DFT results

When the (010) surface of Ti2TaAl3 (space group Cmmm) (17.8 Å film) is calculated with DFT-PBEsol, the density of states within about 0.2 eV of the Fermi level is 0.732 states/eV per atom.

When the (110) HfZr2Cu surface (space group P4/mmm) (film 6.7 angstroms in thickness) is calculated with r2SCAN+D3(BJ)-ATM+SOC, the density of states within about 0.2 eV of the Fermi level is 1.355 states/eV per atom.

When a (110) surface slab of Sc4PdIn3 (about 9 Å thick, orientation given in the ordered crystal's axes, with gallium in place of the outermost indium) is calculated with DFT-PBEsol, the density of states within about 0.2 eV of the Fermi level is 0.869 states/eV per atom.

When ordered LaIn0.5Ga0.5 (space group P4/mmm) is calculated with optB88-vdW, the density of states within about 0.2 eV of the Fermi level is 0.607 states/eV per atom and the mean Fermi velocity is 3.161 10⁵ m/s.

We ran WC on ZrCu3 (space group P6_3/mmc) and found that its density of states within about 0.2 eV of the Fermi level is 0.739 states/eV per atom.

When Ti3CuZn2 (space group P4/mmm) is calculated with DFT-PBEsol, the density of states within about 0.2 eV of the Fermi level is 1.162 states/eV per atom.

We ran DFT-HSE06 on Ti6CoCu (space group I4/mmm) and found that its density of states within about 0.2 eV of the Fermi level is 0.549 states/eV per atom.

When the (110) surface of LaCoPdP2 (space group P4/nmm) (6.2 Å film) is calculated with DFT-PBEsol, the density of states within about 0.2 eV of the Fermi level is 0.713 states/eV per atom.

When the (110) Ti8Ta surface (space group I4/mmm) (film 12.2 angstroms in thickness) is calculated with HSEsol, the density of states within about 0.2 eV of the Fermi level is 1.487 states/eV per atom.

We ran DFT-PBEsol on a (110) film of LuCd (about 13 Å thick, with Pd for the outermost Cd) and found that its density of states within about 0.2 eV of the Fermi level is 0.706 states/eV per atom.

When the (0001) Rh2Pd surface (space group P-3m1) (film 13.2 angstroms in thickness) is calculated with TASK, the density of states within about 0.2 eV of the Fermi level is 1.777 states/eV per atom.

When a (110) film of Au2Al (about 10 Å thick) is calculated with DFT (LDA), the density of states within about 0.2 eV of the Fermi level is 0.251 states/eV per atom.

When Cr5Rh (space group P4/mmm) is calculated with DFT-PBEsol (remark: doubtful), the density of states within about 0.2 eV of the Fermi level is 0.962 states/eV per atom, the spin polarisation near the Fermi level is 12.99 % and the largest spin moment on one atom is 1.038 μB.

We ran DFT-PBEsol on a (110) film of Ti3RhPt2 (about 8 Å thick ({110} on the underlying tetragonal axes), with Au for the outermost Pt) and found that its density of states within about 0.2 eV of the Fermi level is 1.285 states/eV per atom.

When the (110) surface of FePd2Cu (space group P4/mmm) (3.8 Å film) is calculated with DFT-HSE06 (remark: doubtful: the cells may be in different spin or electronic states, so their differences needn't come from the stated change), the density of states within about 0.2 eV of the Fermi level is 0.266 states/eV per atom and the spin polarisation near the Fermi level is -12.65 %.

When the (100) MgPt5Pd2 surface (space group I4/mmm) (film 3.9 angstroms in thickness) is calculated with r2SCAN+SOC (remark: doubtful), the density of states within about 0.2 eV of the Fermi level is 1.129 states/eV per atom.